| Formula | Symmetry | Case | Method | Remark | Net moment [μB per atom] |
|---|---|---|---|---|---|
| UAuGa | P63/mmc, no. 194 | - | hybrid DFT (HSE06) | - | 1.06 |
| FeCuO3 | R-3, no. 148 | - | rVV10+U | doubtful | 0.00 |
| Ti2CoAl5 | P4/mmm, no. 123 | under 3 GPa pressure | TASK | doubtful: the run may have ended in a false, metastable or unconverged electronic or spin state | 0.19 |
| Ti3Au2In | P4/mmm, no. 123 | under 8 GPa pressure | DFT (r2SCAN) | doubtful | 0.44 |
| Ni4Cu3 | I4/mmm | +1.5% biaxial strain in the (001) plane | hybrid DFT (HSE06) | - | 0.41 |
| Ta2MnSe4 | C2/m, no. 12 | uud spin arrangement | optB86b-vdW | - | 0.22 |
| ZrRuMnAl | F-43m | -0.8% uniaxial strain along [001] | DFT (LDA) | - | 0.47 |
| MnCdAl2 | I4/mmm | - | DFT (LDA) | - | 0.00 |